HgCd2Se3 (Imm2) was studied in Stillinger-Weber (force field), where its wavenumber of the lowest-lying optical phonon at the Brillouin zone centre (negative if imaginary) equals 69.04 cm^-1.
Within r²SCAN+D3(BJ), NbS2Cl2 (C2/m) is found to have a formation enthalpy of -1.31 eV per atom.
LuGe2TaO8 (I-4) was studied in DFT (r2SCAN) (remark: doubtful: two programs disagree under PBEsol), where its lattice contribution to the c-axis thermal conductivity at 300 K equals 6.252 W/m·K.
Within PET-OMat-S (machine-learned potential), WNiPt3 (Cm) is found to have a modulus of rigidity (Hill average) of 97.00 GPa, an E_Hill of 258.2 GPa, a frequency of the highest optical mode at Γ in the computed cell of 203.3 cm^-1, an alloy formation enthalpy from the I4/m parent compounds WNi4 and WPt4 of -25.10 meV/atom, a Voigt-Reuss-Hill Poisson ratio ν_VRH of 0.331 and a longitudinal wave speed c_L in a polycrystal of 4.527 km/s.
Within hybrid DFT (HSE06), La6P4TeSe (C2/m) is found to have a cell volume per atom of 28.6 A^3/atom.
Within optB86b-vdW, AlZnV4C2 (P-6m2) is found to have a formation enthalpy of -0.48 eV per atom.
Within DFT-PBEsol, Al3PAsSb (Cm) (remark: without LO-TO splitting) is found to have a highest-frequency Γ mode without LO–TO splitting of 413 cm^-1.
AlCu2Pt (P4/mmm) was studied in EAM (force field) (remark: doubtful: it relaxed to a cell whose proportions differ from the given one's by over 8%), where its incompressibility equals 126 GPa.
Mo3ReV4 (Fmmm) was studied in hybrid DFT (HSE06), where its incompressibility equals 266 GPa.
Al4InSb5 (Imm2) (+3% biaxial strain parallel to (001)) was studied in DFT-PBEsol (remark: doubtful), where its static dielectric constant ε_0 equals 15.1.
Cd4MgS2Se3 (Imm2) was studied in PET-OMat-S (machine-learned potential), where its modulus of rigidity (Hill average) equals 16.56 GPa, its E_Hill equals 44.55 GPa, its Voigt-Reuss-Hill Poisson ratio ν_VRH equals 0.345, its longitudinal wave speed c_L in a polycrystal equals 3.883 km/s, its polycrystalline transverse sound velocity equals 1.888 km/s and its elastic-constant Debye temperature T_D equals 208.7 K.
Within PET-MAD-S 1.6+D3(BJ) (machine-learned potential), AlNa2F5 (P4/mmm) is found to have a formation enthalpy of -3.42 eV per atom.